Simulation summary

a Ge vacancy near the interface of SiO2 on Si0.75Ge0.25(001) strained to Si, 7.7 Å into the Si0.75Ge0.25 from interface 1, at a site bonded to 1 Ge + 3 Si
functional: HISS
remark: one site in one model; not converged with the cell's size; the same calculation in HSE06 missed its lab check
transition level above valence band of Si0.75Ge0.25 (0/-1): 0.49 eV
transition level above valence band of Si0.75Ge0.25 (-1/-2): 1.01 eV

Si dangling bond (backed by two Ge and one O) with added O near the interface of HfO2/SiO2 on Si0.75Ge0.25(001) strained to Si, Si₀.₇₅Ge₀.₂₅ side of interface 4, the lower (001) face of Si₀.₇₅Ge₀.₂₅ against SiO₂, 0.4 Å in
functional: DFT-HSE06
remark: one site in one model; one charge is only metastable; a lower structure may be missing; the passivant also bonds to other atoms; includes a wider rearrangement of the stack; this method missed its lab check
transition level above valence band of Si0.75Ge0.25 (+1/-1): -0.20 eV
transition level above valence band of Si0.75Ge0.25 (0/-1): -0.36 eV

V_Si near the interface of a pseudomorphic Si₀.₇₅Ge₀.₂₅ epilayer on Si(001), 2.0 Å on the Si side of interface 1, site bonded to 4 Si atoms
functional: DFT-r2SCAN
remark: one site in one model; one charge is only metastable; a nearby site is lower; a lower state of another sort isn't counted; the same calculation in HSE06 missed its lab check
transition level above valence band of Si0.75Ge0.25 (+2/+1): -0.29 eV
transition level above valence band of Si0.75Ge0.25 (+1/0): -0.21 eV